Calculated properties

According to SOGGA11, BaCa₃Sr₄Cd₈ (space group R3m, No. 160) (remark: doubtful: it includes the strain energy of another functional's geometry) has a mixing enthalpy with respect to R3m BaSrCd₂ and R3m CaSrCd₂ of 2.442 meV per atom.